Simulation summary

Task: estimate the r²SCAN-D4//ωB97X-D3(BJ) result for gaseous HCOOH (name: formic acid).
Answer: adiabatic ionization energy 10.99 eV